{"formula": "Na2W2O7", "sg": "Cmce", "xc": "r2SCAN", "E_f [eV atom⁻¹]": -2.34, "measured": "formation enthalpy = -2401 kJ/mol"}
{"formula": "Hf3V2Si3C", "sg": "P63/mcm", "xc": "r2SCAN+rVV10", "E_f [eV atom⁻¹]": -0.88}
{"formula": "NdCdOBr3", "sg": "R-3m", "xc": "r2SCAN+rVV10", "E_f [eV atom⁻¹]": -2.09}
{"formula": "Rb2(NO2)(OH)·H2O", "sg": "Pm", "xc": "r2SCAN+rVV10", "E_f [eV atom⁻¹]": -1.18}
{"formula": "Rb2SiSb2", "sg": "Ibam", "xc": "r2SCAN+rVV10", "E_f [eV atom⁻¹]": -0.41}
{"formula": "SmBiNb2O8", "sg": "C2", "xc": "r2SCAN", "E_f [eV atom⁻¹]": -2.86}
{"formula": "Tc6RuRh", "sg": "Pmm2", "xc": "r2SCAN", "E_f [eV atom⁻¹]": -0.08}
{"formula": "covellite CuS", "sg": "P63/mmc", "xc": "r2SCAN+rVV10", "E_f [eV atom⁻¹]": -0.28, "measured": "formation enthalpy = -53.1 kJ/mol (covellite, 298.15 K)"}
{"formula": "RbAg2CuTe2", "sg": "C2/m", "xc": "r2SCAN+rVV10", "E_f [eV atom⁻¹]": -0.40}
{"formula": "MoSeS", "sg": "P-6m2", "xc": "r2SCAN+D4", "E_f [eV atom⁻¹]": -0.86}
{"formula": "YbIr", "sg": "Pm-3m", "xc": "r2SCAN", "E_f [eV atom⁻¹]": -0.63}
{"formula": "Ca2Zr2S5", "sg": "P-3m1", "xc": "PBE", "E_f [eV atom⁻¹]": -1.76}
{"formula": "GeIBr", "sg": "Pnma", "xc": "r2SCAN+rVV10", "E_f [eV atom⁻¹]": -0.41}
{"formula": "MgAl2", "sg": "I4/mmm", "xc": "r2SCAN", "E_f [eV atom⁻¹]": 0.03}
{"formula": "FeOCl-type ZrNI", "xc": "HSE06+D3", "E_f [eV atom⁻¹]": -1.58}
{"formula": "Cs2PbP2", "sg": "Ibam", "xc": "r2SCAN", "E_f [eV atom⁻¹]": -0.35}